Within DFT-PBEsol, the band of the C-N stretch of N bonded to C and Mo (mixed with the skeletal bend at C bonded to three C and N; Mo-N stretch of N bonded to C and Mo; one mode per cell) at the reacting site after the step O-H* + Mo(NtBu)2(NMe2)2 → O-Mo(NtBu)2(NMe2)* + HNMe2 on alpha-cristobalite SiO2 (101) surface carrying 4.9 × 10¹⁴ single silanols/cm² (supercell cross-section 1.6 nm²) (remark: not checked against measurements; the product may have lower forms) is found to have an IR intensity per cell with the field normal to the surface of 19 km/mol.
Within RPBE + defect scattering theory, substitutional tin on the silicon site (Sn_Si) in NiSi (nickel monosilicide) in Pnma, no. 62 (remark: not checked against measurements) is found to have a direction-averaged residual resistivity per atomic percent in the dilute limit of 1.72 μΩ cm per at.%.